Computed values

Compound; Space group; Functional; Energy above competing phases [meV/atom]
monoclinic KCu3Ni3Sc(P2O7)4; P2; r²SCAN+U; 34